Calculated properties

Q: What does PET-OMat-S (machine-learned potential) give for the (111) surface of HfRh3 (space group Pm-3m) (9.1 Å film)?
A: The surface formation energy is 1.9 J m⁻².

Q: What does PBEsol give for ordered Ge0.5Si0.5O2(010) surface (space group P21/c, #14) (film thickness 10.9 Å) (remark: doubtful: it includes the strain energy of another functional's geometry)?
A: The surface formation energy is 1.2 J m⁻².

Task: estimate the PBEsol result for the (110) surface of L10 NiFe (space group P4/mmm) (10.7 Å film) (remark: doubtful: it includes the strain energy of another functional's geometry).
Answer: surface formation energy 2.7 J m⁻²

Q: What does PBEsol give for titanium(11-20) surface (space group P6/mmm, #191) (film thickness 11.4 Å) (remark: doubtful: it includes the strain energy of another functional's geometry)?
A: The surface formation energy is 2.2 J m⁻².
In experiments on Ti (phase not stated), the mean surface energy is 1.69 J/m² (at the melting point).

Q: What does rev-vdW-DF2 give for ZnCu(10-10) surface (space group R-3m, #166) (film thickness 6.0 Å) (remark: doubtful: it includes the strain energy of another functional's geometry)?
A: The surface formation energy is 1.2 J m⁻².

Q: What does PBE+D3(BJ) give for ordered Ga0.75Al0.25As(010) surface (space group Cm, #8) (film thickness 6.1 Å) (remark: doubtful: it includes the strain energy of another functional's geometry)?
A: The surface formation energy is 0.9 J m⁻².

Q: What does PET-OMat-S (machine-learned potential) give for GaAuTe2(11-20) surface (space group R3m, #160) (film thickness 9.1 Å)?
A: The surface formation energy is 0.1 J m⁻².

Q: What does PBEsol give for NiTiSi2(001) surface (space group Pmmn, #59) (film thickness 4.8 Å)?
A: The surface formation energy is 1.3 J m⁻².

Task: estimate the PW91 result for C49 titanium disilicide(001) surface (space group Cmcm, #63) (film thickness 7.1 Å) (remark: doubtful: it includes the strain energy of another functional's geometry).
Answer: surface formation energy 1.5 J m⁻²

Task: estimate the MACE-MPA-0 (machine-learned potential) result for TaNb2CN2(110) surface (space group I4mm, #107) (film thickness 4.4 Å).
Answer: surface formation energy 1.5 J m⁻²

Q: What does PBE give for the (11-20) surface of GeSiCSn (space group R3m) (9.4 Å film)?
A: The surface formation energy is 1.0 J m⁻².

Q: What does r2SCAN give for NiPdSi2(001) surface (space group P21/m, #11) (film thickness 17.8 Å)?
A: The surface formation energy is 1.8 J m⁻².

Task: estimate the PBE+D3(BJ) result for tellurium-I(0001) surface (film thickness 11.9 Å) (remark: doubtful: it includes the strain energy of another functional's geometry).
Answer: surface formation energy 0.6 J m⁻²

Task: estimate the rev-vdW-DF2 result for ZnCd2S2Se(100) surface (space group I-4m2, #119) (film thickness 8.1 Å) (remark: doubtful: it includes the strain energy of another functional's geometry).
Answer: surface formation energy 0.5 J m⁻²

Task: estimate the PBEsol result for copper indium oxide(11-20) surface (space group P3m1, #156) (film thickness 3.4 Å).
Answer: surface formation energy 0.5 J m⁻²

Q: What does PET-OMat-S (machine-learned potential) give for Cr2Ti3N5(100) surface (space group C2/m, #12) (film thickness 16.7 Å)?
A: The surface formation energy is 2.0 J m⁻².

Q: What does LDA give for wurtzite indium antimonide(11-20) surface (film thickness 9.2 Å)?
A: The surface formation energy is 0.5 J m⁻².

Task: estimate the PW91 result for the (010) surface of Sn2GeSeTe2 (space group P21/m) (6.5 Å film) (remark: doubtful: it includes the strain energy of another functional's geometry).
Answer: surface formation energy 0.4 J m⁻²

Q: What does PBE+rVV10L give for the (001) surface of rock-salt BaSe (space group Fm-3m) (9.9 Å film) (remark: doubtful: it includes the strain energy of another functional's geometry)?
A: The surface formation energy is 0.4 J m⁻².

Q: What does MACE-MPA-0 (machine-learned potential) give for molybdenum tetraboride(110) surface (space group Immm, #71) (film thickness 10.1 Å)?
A: The surface formation energy is 2.1 J m⁻².

Task: estimate the MACE-MPA-0 (machine-learned potential) result for Ga3AsSb2(11-20) surface (space group P3m1, #156) (film thickness 8.5 Å).
Answer: surface formation energy 0.4 J m⁻²

Q: What does r2SCAN give for the (100) surface of CuBiOTe (space group P4/nmm) (4.1 Å film) (remark: doubtful: it includes the strain energy of another functional's geometry)?
A: The surface formation energy is 0.3 J m⁻².

Task: estimate the PBE result for HfCo2Si2(100) surface (space group I4/mmm, #139) (film thickness 3.7 Å) (remark: doubtful: it includes the strain energy of another functional's geometry).
Answer: surface formation energy 2.3 J m⁻²

Q: What does PET-OMat-S (machine-learned potential) give for YbNaS2(11-20) surface (space group R-3m, #166) (film thickness 3.9 Å)?
A: The surface formation energy is 0.6 J m⁻².